First-principles data

compound  space group  system  method  remark  result  observed
Pd4SiGe3  I4mm  -0.8% uniaxial strain along [100]  PBE+rVV10L  -  V/N 15.5 Å3/atom  -
Heusler InAu2Y  -  -  LDA  -  mean density of states in a window of roughly ±0.2 eV centred on EF 0.388 states/eV per atom; ⟨vF⟩ 8.567 10⁵ m/s  -
fcc Ni  -  -  PBEsol  -  compression modulus 230 GPa  bulk modulus 186 GPa (fcc)
monoclinic YLaO3  P21/m  -  PBE  -  formation energy per atom -3.48 eV atom⁻¹  -
ordered WSe1.5S0.5  -  2D form, biaxially strained in plane by +1%  PET-OMAD-S (machine-learned potential)  -  E(ε) − E(0) 3.043 meV per atom; average in-plane stress σ2D (+ tensile, − compressive) 1.565 N/m  -
ordered AlSe0.5S0.5  -  2D form  PBEsol  -  calculated band gap 2.00 eV  -
Al2ScInN4  P2/m  +0.8% uniaxial strain along [001]  PBEsol  doubtful  hole effective mass (harmonic mean over directions) 0.551 m_e  -
WC-type MoP  -  uniaxial strain ε = +1.6% along [0001]  PBEsol  -  mean density of states in a window of roughly ±0.2 eV centred on EF 0.374 states/eV per atom; ⟨vF⟩ 6.441 10⁵ m/s; E(ε) − E(0) 4.520 meV per atom; uniaxial stress (tension positive) 6.436 GPa  -